First-principles data

crystal	symmetry	system	functional	remark	work function Φ [eV]	experimental value
rhombohedral Zr3TaSe8	R-3m, rhombohedral	freestanding sheet, 1L	rVV10	-	5.13	-
(11-20)-oriented hexagonal Hf2CBi surface	P6_3/mmc, hexagonal	d_slab = 8.5 Å	AM05	-	3.71	-
(100)-oriented tetragonal NbNi8 surface	I4/mmm, tetragonal	d_slab = 3.7 Å	DFT-r2SCAN	doubtful	4.45	-
(110)-oriented tetragonal rutile vanadium dioxide surface	-	d_slab = 6.4 Å	DFT-r2SCAN	-	5.54	VO2 (P21/c): work function 4.81 eV
Ti7Nb3	-	slab cut parallel to the (100) plane, roughly 13 angstroms thick, using the ordered phase's crystallographic axes, outermost titanium atoms replaced by zirconium	DFT-PBEsol	-	3.59	-
In3Se	R-3m	(10-10) surface, 3.4 Å film	r2SCAN+D3(BJ)	doubtful	4.35	-
(100)-oriented tetragonal CoTi2Si2 surface	P4/mbm, tetragonal	d_slab = 11.8 Å	DFT-HSE06	-	4.02	-
(100)-oriented tetragonal HfNb2Si2 surface	P4/mbm, tetragonal	d_slab = 10.2 Å	DFT-HSE06	-	4.06	-
(11-20)-oriented trigonal RhCo2Ni surface	P3m1, trigonal	d_slab = 3.8 Å	DFT-r2SCAN	-	4.47	-
Au2Al	-	slab cut parallel to the (110) plane, around 8 Å in thickness	DFT-PBEsol	doubtful	4.73	-
(10-10)-oriented rhombohedral Ti2Ni3Cu3 surface	R32, rhombohedral	d_slab = 5.9 Å	HISS	-	4.23	-
(001)-oriented monoclinic In2Sn surface	C2/m, monoclinic	d_slab = 13.0 Å	DFT-r2SCAN	-	4.14	-
tetragonal Zr2Si (dizirconium silicide)	I4/mmm, tetragonal	(100)-oriented surface, d_slab = 7.7 Å	DFT-HSE06	-	3.43	-
(0001)-oriented hexagonal La3Co3Bi surface	P6_3/m, hexagonal	d_slab = 8.5 Å	DFT-PBEsol	-	2.94	-
LuHCl	-	substitutional carbon on the hydrogen site in a sheet, sublattice concentration 1/8	DFT-PBEsol	doubtful	3.92	-
Ti6BP2	P-62m	(10-10) surface, 11.3 Å film	BLYP	-	2.92	-
(010)-oriented monoclinic CoPt2Ni3 surface	Cm, monoclinic	d_slab = 6.6 Å	DFT-PBEsol	-	4.80	-
(100)-oriented tetragonal Ir3Ni surface	I4/mmm, tetragonal	d_slab = 3.7 Å	optPBE-vdW	-	5.66	-
(110)-oriented tetragonal NbNi2Al3 surface	P4/mmm, tetragonal	d_slab = 8.1 Å	WC	-	4.33	-
LaAuInGa2	-	slab cut parallel to the (100) plane, ~9 Å thick ({100} of the parent tetragonal lattice)	DFT-r2SCAN	-	4.04	-
(100)-oriented monoclinic TiPt2Zn2 surface	C2/m, monoclinic	d_slab = 9.2 Å	HSEsol	-	4.29	-
HfTa2Al2	-	(100) film, about 11 Å thick (on the ordered crystal's own axes), with In for the outermost Al	DFT-r2SCAN	-	4.32	-
(110)-oriented tetragonal Y3ScAl4 surface	P4/mmm, tetragonal	d_slab = 4.9 Å	r2SCAN+D3(BJ)-ATM	-	3.09	-
LiYbO2 (lithium ytterbium oxide)	-	slab cut parallel to the (001) plane, around 7 angstroms thick, outermost ytterbium swapped out for yttrium	DFT-HSE06	-	4.78	-